DFT results

Crystal; Case; Functional; Remark; Result
amorphous SiO₂ surface bearing 4.1 OH groups per nm²; "reaction OH* + Si(OH)(OtBu)3 → C12H27O4Si* + H2O (Si(OH)(OtBu)3 = tris(tert-butoxy)(hydroxy)silane) at a full inhibitor layer of (dimethylamino)trimethylsilane (bound by SiMe3(NMe2) + H* → SiC3H9* + C2H7N; 2.8 per nm²), less one molecule per cell,, 1.45 nm² cell"; rev-vdW-DF2//r2SCAN+rVV10; "not checked against measurements; one patch of a glass that a learned potential made; the slab has a lower form"; "ΔE‡ relative to the separated reactants 0.74 eV; reaction barrier from the adsorbed state 1.60 eV; ΔE_TS, inhibited minus uninhibited surface, each at its best site 0.69 eV; ΔE_rxn (separated reactants → adsorbed products) 0.25 eV; reaction energy to the fully separated products, referenced to the separated reactants 0.49 eV"
amorphous Si₃N₄ with 4.3×10¹⁴ cm⁻² NH₂ and 4.3×10¹⁴ cm⁻² NH; "reaction N-H* + MoCp2H2 → N-MoH(C5H5)2* + H2 (MoCp2H2 = bis(cyclopentadienyl)dihydridomolybdenum) at a full inhibitor layer of acetic acid (bound by AcOH + NH2* → C2H3O2* + NH3; 4.3 per nm²), 1.16 nm² cell"; optB88-vdW//r2SCAN+rVV10; "not checked against measurements; a spectator ligand has slipped on or left its metal; an unconfirmed saddle; its edge-sharing tetrahedra may be unusually reactive; one patch of a glass that a learned potential made; the slab has a lower form"; "ΔE‡ relative to the separated reactants 2.12 eV; reaction barrier from the adsorbed state 3.16 eV; ΔE_TS, inhibited minus uninhibited surface, each at its best site 0.54 eV"
bare Co(0001) surface; "reaction [C4H10O3P]* + Ru(tmm)(CO)3 → [C4H10O3P]Ru(tmm)(CO)2* + CO (Ru(tmm)(CO)3 = tricarbonyl(trimethylenemethane)ruthenium) at a full inhibitor layer of butylphosphonic acid (bound by BuPO3H2 → PC4H10O3* + ½ H2; 5.4 per nm²), less one molecule per cell,, 1.47 nm² cell"; rev-vdW-DF2//r2SCAN+rVV10; "not checked against measurements; an unconfirmed saddle; the top may be a constrained point on the way into the layer"; "ΔE‡ relative to the separated reactants 3.13 eV; reaction barrier from the adsorbed state 3.72 eV"
clean (100)-oriented TiN surface; "reaction [C6H6N]* + WCl5 → Cl* + [C6H6N]WCl4 at a full inhibitor layer of aniline (bound by aniline → C6H6N* + ½ H2; 4.5 per nm²), 1.78 nm² cell"; r2SCAN+rVV10; "not checked against measurements; from a constrained structure, not a true saddle; the top may be a constrained point on the way into the layer"; ΔE‡ relative to the separated reactants 0.87 eV
amorphous HfO₂ surface bearing 6.7 OH groups per nm²; "reaction O-H* + HfCl4 → O-HfCl3* + HCl at a full inhibitor layer of 1,2-ethanedithiol (bound by ethanedithiol + OH* → C2H5S2* + H2O; 3.3 per nm²), less one molecule per cell,, 1.19 nm² cell"; HSE06-D3(BJ)//r2SCAN+rVV10; "not checked against measurements; an unconfirmed saddle; one patch of a glass that a learned potential made"; "ΔE‡ relative to the separated reactants -0.54 eV; reaction barrier from the adsorbed state 1.01 eV; ΔE_TS, inhibited minus uninhibited surface, each at its best site 1.23 eV"
bare W(110) surface; "reaction [C6H5N]H* + SiH3(NiPr2) → [C6H5N]SiH3* + HNiPr2 (SiH3(NiPr2) = (diisopropylamino)silane) at a full inhibitor layer of aniline (bound by aniline → C6H6N* + ½ H2; 2.7 per nm²), 1.48 nm² cell"; r2SCAN+rVV10; "not checked against measurements; an unconfirmed saddle; other bonds change too; the true top may be higher"; "ΔE‡ relative to the separated reactants -1.25 eV; reaction barrier from the adsorbed state 0.55 eV"
hydroxylated hexagonal La2O3(0001), with 10.0 OH per nm²; reaction Hf(NMe2)4 → Hf(NMe2)3* + NMe2* (Hf(NMe2)4 = tetrakis(dimethylamido)hafnium), 1.20 nm² cell; optB88-vdW//r2SCAN+rVV10; "r2SCAN+rVV10 missed its lab check on barriers; a lower path may exist; the slab has a lower form; the surface has many forms, and lower ones may exist"; ΔE‡ relative to the separated reactants -0.66 eV
bare Mo(110) surface; "reaction Al(iBu)3 → Al(iBu)2* + iBu* (Al(iBu)3 = triisobutylaluminium) at a full inhibitor layer of aniline (bound by aniline → C6H6N* + ½ H2; 2.6 per nm²), less one molecule per cell,, 1.54 nm² cell"; r2SCAN+rVV10; not checked against measurements; "ΔE‡ relative to the separated reactants -1.47 eV; reaction barrier from the adsorbed state 0.43 eV; ΔE_TS, inhibited minus uninhibited surface, each at its best site 1.46 eV; ΔE_rxn (separated reactants → adsorbed products) -1.95 eV"
bare Cu(111) surface; "reaction HfCl4 → HfCl3* + Cl* at a full inhibitor layer of benzoic acid (bound by PhCOOH → C7H5O2* + ½ H2; 5.4 per nm²), 1.48 nm² cell"; r2SCAN+rVV10; "not checked against measurements; an inhibitor lifts off the surface, over an unknown barrier; includes a rearrangement of the surface; the inhibitors move aside, over an unknown barrier; the top may be a constrained point on the way into the layer"; "ΔE‡ relative to the separated reactants 2.08 eV; ΔE_TS, inhibited minus uninhibited surface, each at its best site 3.19 eV"
Si₀.₅Ge₀.₅(100)-(2×1) slab with one H adsorbed on each atom of the surface dimers; reaction Si-H* + Hf(NEtMe)4 → Si-Hf(NEtMe)3* + HNEtMe (Hf(NEtMe)4 = tetrakis(ethylmethylamido)hafnium), 1.22 nm² cell; ωB97M-V//r2SCAN+rVV10; "r2SCAN+rVV10 missed its lab check on barriers; one random arrangement of the alloy"; ΔE‡ relative to the separated reactants -0.16 eV
native cobalt oxide, modelled as wurtzite CoO(0001) with 5.7 bridging OH/nm²; "reaction O-H* + HfCl4 → O-HfCl3* + HCl at a full inhibitor layer of butylphosphonic acid (bound by BuPO3H2 → PC4H10O3* + H*; 2.8 per nm²), less one molecule per cell,, 1.40 nm² cell"; rev-vdW-DF2//r2SCAN+rVV10; "not checked against measurements; from a constrained structure, not a true saddle; this method nearly closes the oxide's gap"; "ΔE‡ relative to the separated reactants -1.25 eV; reaction barrier from the adsorbed state 1.42 eV; ΔE_TS, inhibited minus uninhibited surface, each at its best site 0.81 eV"
bare Ir(111) surface; "reaction RuCp2 → C10H9Ru* + H* (by C-H scission; RuCp2 = bis(cyclopentadienyl)ruthenium), 1.02 nm² cell"; RPBE//r2SCAN+rVV10; "r2SCAN+rVV10 missed its lab check on barriers; a higher saddle may lie on the way"; ΔE‡ relative to the separated reactants 1.81 eV